Computed values

According to DD-PBE0 on HSE06 geometries, the N_O–N_O center in MgO (magnesium oxide) (charge +3, spin 1/2, about C2v symmetry, nucleus: Mg with 4 O at 1.89 to 2.11 Å and 2 N at 1.98 to 2.54 Å, 2.54 Å from the atom with the most spin, mean of 2 alike) (remark: the isotropic part lacks core polarization) has a ²⁵Mg Fermi contact term a_iso of -12.3 MHz and a b(²⁵Mg) = (A∥ − a)/2 of -1.60 MHz.
At the rev-vdW-DF2 level, an ordered monolayer of the carboxylic acid C9H18O2 (R-COOH → RCOO* + H*, R = octyl, H* on a surface anion) on uncovered (110) surface of GeO2 with the rutile structure (3.74 molecules per nm², 2 per cell) (remark: this kind of calculation missed its lab check; sensitive to the slab's thickness; such changes were mostly too negative) shows a ΔWF upon coating (vacuum-level offset, band bending not included) of -2.50 eV.
At the r²SCAN level, Si (silicon) (space group P6_3/mmc) (hexagonal-diamond structure, in shear on (0001) along [1-100], other stresses relaxed) (remark: not checked against measurements) shows an engineering shear strain γm corresponding to the stress maximum of 28 %.
According to r2SCAN+rVV10, orthorhombic antipolar ZrO2 (space group No. 61, Pbca) containing gallium on 12.5% of its cation sites and charge-balancing oxygen vacancies on 3.12% of its O sites (clamped to the polar phase's (001) plane at +2% biaxial strain, in its own lowest orientation, one quasi-random Zr28Ga4O62 cell) (remark: not checked against measurements) has an energy relative to the monoclinic film of 67.9 meV per formula unit.
According to a mean-field microkinetic model on optB88-vdW//rev-vdW-DF2 (worse than guessing on published processes), thermal ABC-type ALD of TiN (A = TiCl4, B = H2, C = NH3) on N/Ti-terminated TiN(100) (doses: 10 Pa for 2 s then 100 Pa for 10 s then 100 Pa for 10 s, with 5 s purges) (remark: this model missed its lab check; the model lacks some of a nitride's states, so a lack of growth may be false; no growth of TiN; that may be false, as this functional puts deposition too far uphill) has a net N GPC at 400 °C of 0.00 atoms/nm² and a net Ti GPC at 400 °C of 0.00 atoms/nm².
At the HSE level, the Ge_Al–V_Al center in AlN (aluminum nitride) (charge +1, spin 3/2, about Cs symmetry, nucleus: Ge with 4 N at 1.81 to 1.89 Å, part of the defect, 3.75 Å from the atom with the most spin) (remark: the isotropic part lacks core polarization) shows an isotropic ⁷³Ge hyperfine constant of 1.26 MHz and an anisotropic ⁷³Ge hyperfine coupling constant b (A∥ = a + 2b) of -0.03 MHz.
According to LAK on r2SCAN geometries, an O atom (bonded to 1 In and 2 Ga; 3.37 Å from the defect) at interstitial H (charge -1; as H on metal; nearest metals Zn at 1.6 Å, Ga at 1.8 Å, Ga at 2.6 Å, Ga at 3.2 Å and In at 3.2 Å) in amorphous indium gallium zinc oxide with an atomic ratio of In:Ga:Zn = 1:2:1 (remark: such values missed their lab check; a learned potential made the glass; usually not the lowest form at this charge; includes a lasting rearrangement of the glass) has a nuclear quadrupole coupling constant C_Q of ¹⁷O of -4.23 MHz.
At the r2SCAN on HSE06 geometries level, Ru_Ti in tetragonal STO (charge +1, spin 3/2, about C1 symmetry, nucleus: O with 1 Ru at 1.95 Å, 1 Ti at 1.98 Å and 2 Sr at 2.68 to 2.69 Å, 1.95 Å from the atom with the most spin) (remark: some of the distortion may be the host's own; in a test radical the isotropic part was over 25% off the all-electron value) shows a ¹⁷O A_iso of -4.33 MHz and an anisotropic ¹⁷O hyperfine coupling constant b (A∥ = a + 2b) of 3.20 MHz.
According to r2SCAN+rVV10, the reaction Ta(NMe2)5 → Ta(NMe2)4* + NMe2* (dissociative adsorption) on bare α-quartz SiO2(0001), closed by siloxane bridges (1.44 nm² cell) has a TS bond length of the new Ta-O bond of 2.13 Å, a TS bond length of the new N-Si bond of 1.71 Å, a saddle-point distance R(Ta···N) of the bond broken in the reaction of 4.02 Å and a saddle-point distance R(O···Si) of the bond broken in the reaction of 2.33 Å.
At the transition-state theory on r2SCAN+rVV10 level, the reaction Hf-O + CH3OH → Hf-OCH3 + H-O of one molecule with one Hf-O bond in HfSiO4 (amorphous) (at one 2.19 Å bond picked as typical, with the attacked Hf bonded to 7 O, and the leaving O to 1 Si and 2 Hf at angles of 87° and 136° to the bond) (remark: not checked against measurements; a learned potential made the glass; other bonds change too; the search is unsure in glasses with a metal; the attacked bond doesn't fully break; no tunnelling or back reaction) shows a base-10 logarithm of the per-bond reaction rate in s⁻¹ under equilibrium with the gas phase (p = 1 bar, T = 400 °C) of -10.9 and a base-10 logarithm of the per-bond reaction rate in s⁻¹ under equilibrium with the gas phase (p = 1 bar, T = 900 °C) of -4.8.
At the r²SCAN level, Rh at the Σ3 (110) twist grain boundary in bcc Mo (substituting on the most compressed Mo site, one solute atom per 0.84 nm²) (remark: this method missed its lab check) shows a dopant or impurity segregation energy, bulk Mo substitutional site as zero (negative if trapped) of -0.02 eV.
At the ωB97X-D3(BJ) level, the ligand redistribution PtCl2(CO)2(g) + Al(C2H5)3(g) → Pt(C2H5)Cl(CO)2(g) + Al(C2H5)2Cl(g) shows an entropy of activation at 298 K and 1 bar (singlet pathway, from separated reactants) of -206.2 J/(mol K) and a change in zero-point energy on going from the free reactants to the singlet transition state of 6.4 kJ mol⁻¹.
According to r2SCAN ΔSCF on r2SCAN+rVV10 geometries, an In atom (bonded to 3 Cl, and to 2 O of the surface) of intact adsorbed InCl3 on amorphous HfO2 with 6.7 OH per nm² (coverage 0.84 per nm²) (remark: its lab check passed, but had no case like this; one small patch, and a learned potential made the glass; its calibration, in a metal, may not carry over) has an In 3d5/2 binding energy (referenced to the vacuum level of the adsorbate-free surface, calibrated to one measured line) of 450.15 eV.
According to r2SCAN ΔSCF on r2SCAN+rVV10 geometries, a C atom (bonded to H, 2 C and Mg; one of 5 alike) of adsorbed MgCp2 (with a ligand detached from its metal) on bare NiSi(010), in the setting Pnma, whose b is the shortest axis (coverage 0.89 per nm²) (remark: not checked against measurements; the thin slab distorts; the surface is metastable, as it has a lower form; partly dissociated, with a bond stretched by over 18%; at best metastable, as a reacted form is lower) has an initial-state part of the C 1s shift (relative to C bonded to H, 2 C and Mg in gaseous MgCp2, after adding the adsorbate-free surface's work function) of 0.70 eV.
At the r2SCAN+rVV10 level, S-covered Nb(110) at a coverage of 13.0 S atoms/nm², starting from the clean surface (0.92 nm² cell) (remark: a rebuilt layer, which a real surface needn't reach) shows a broken backbonds per supercell of 22.
At the HISS level, Cl on As's site in zinc-blende GaAs (space group F-43m) (net spin 0 μB at charge +2 and 1 μB at charge +1) (remark: one charge is never the lowest (negative U); such values missed their lab check) shows an emission bandwidth at 0 K for hole capture by a center of charge +1 of 0.23 eV.